Calculated properties

Within r2SCAN + T-matrix and Boltzmann transport, a potassium atom occupying a silicon lattice site in 3C-silicon carbide (F-43m) (q = +1, 2 unpaired spins, without phonon-carrier scattering) (remark: this method missed its lab check on dopants that give free carriers; the defect's scattering is probably a little low; leaves out scattering by the defect's spin or reorientation; may not be converged in the phonon mesh; rough, as it's largely extrapolated to long waves) is found to have a phonon thermal conductivity at 300 K and a defect density of 1 × 10²¹ cm⁻³ of 72.8 W/(m·K).